Computed values

Task: estimate the MACE-MPA-0 (machine-learned potential) result for CeCu₂In (space group Fm3̄m).
Answer: heat of formation -0.3 eV atom⁻¹

Q: What does r²SCAN give for Heusler FeCo2Ge (space group Fm-3m)?
A: The density of electronic states g(E) within roughly 0.4 eV on either side of the Fermi level is 0.323 states/eV per atom, the spin polarization P close to the Fermi level is -10.25 % and the maximum local spin moment is 3.090 μB.

Q: What does HSE give for the point defect Se$_\text{Ni}^{0}$ in trigonal MnNiSe$_{2}$ (space group #164) (36-site supercell) (remark: doubtful)?
A: The cell spin magnetic moment is 27.07 μB and the maximum local spin moment is 4.400 μB.

Task: estimate the HSE result for a (100) slab of tetragonal Hg$_{5}$S$_{2}$Te$_{3}$ (space group #119) (film thickness 6.7 Å) (remark: doubtful: the cell's symmetry or starting geometry may have kept it from a lower structure).
Answer: theoretical band-gap energy 0.9 eV

Task: estimate the HSE result for wurtzite gallium(III) arsenide (space group #186).
Answer: theoretical largest E$_{g}$ near the Fermi energy 1.291 eV and theoretical occupied-unoccupied gap 1.291 eV
As measured, GaAs (sphalerite, F-43m) has a band gap of 1.43 eV (at Γ).

Q: What does DFT-LDA give for a (010) slab of monoclinic Mo$_{2}$P$_{3}$As (space group #8) (film thickness 4.7 Å)?
A: The density of electronic states g(E) within roughly 0.2 eV on either side of the Fermi level is 0.662 states/eV per atom.

Q: What does r²SCAN give for a (110) slab of monoclinic SrCu$_{3}$Ge$_{2}$ (space group #12) (film thickness 7.8 Å)?
A: The γ$_{surf}$ is 1.1 J/m².

Task: estimate the r2SCAN+SOC result for a two-dimensional crystal of orthorhombic TaMoTe$_{4}$ (space group #31) (2-layer) (remark: doubtful).
Answer: work function φ 5.0 eV

Q: What does DFT-LDA give for a (010) slab of monoclinic TiSnS$_{4}$ (space group #14) (film thickness 9.2 Å)?
A: The valence band maximum below the vacuum level is 5.5 eV.

Task: estimate the r²SCAN result for the point defect Vac$_\text{In}^{0}$ (site 2 of 5) in triclinic In$_{5}$Ga$_{2}$Te$_{5}$Se$_{2}$ (space group #1) (42-site supercell).
Answer: density of electronic states g(E) within roughly 0.4 eV on either side of the Fermi level 0.350 states/eV per atom

Task: estimate the r2SCAN+rVV10 result for the point defect Ge$_\text{Bi}$ (site 2 of 2) in orthorhombic Ca$_{2}$Bi$_{2}$O$_{7}$ (space group #74) (1-in-8 replacement) (remark: doubtful: it includes the strain energy of another functional's geometry).
Answer: substitution energy E$_{sub}$ -1.4 eV

Q: What does PET-OMat-S (machine-learned potential) give for tetragonal LaRuNiAs$_{2}$ (space group #129)?
A: The elastic modulus C$_{44}$ is 70.17 GPa, the Hill-averaged Poisson ratio is 0.282, the polycrystalline longitudinal sound velocity is 5.061 km/s, the isotropic aggregate V$_{S}$ is 2.789 km/s and the elastic-constant Debye temperature T$_{D}$ is 354.3 K.

Task: estimate the r2SCAN+SOC result for a (110) slab of tetragonal BaLa$_{2}$Zn$_{3}$ (space group #123) (film thickness 8.0 Å).
Answer: density of electronic states g(E) within roughly 0.2 eV on either side of the Fermi level 0.928 states/eV per atom

Task: estimate the r²SCAN result for the (10-10) surface of PdPtGe (space group P63mc) (3.5 Å film) (remark: doubtful).
Answer: work function φ 4.9 eV

Q: What does HSE give for a (11$\bar{2}$0) slab of trigonal CdHgSSe (space group #156) (film thickness 6.4 Å)?
A: The valence band maximum below the vacuum level is 6.3 eV.

Task: estimate the GGA-PBEsol result for Mo substituting for Sc in NiAs-type ScTe (space group P63/mmc) (1 in 24).
Answer: substitution energy E$_{sub}$ 3.4 eV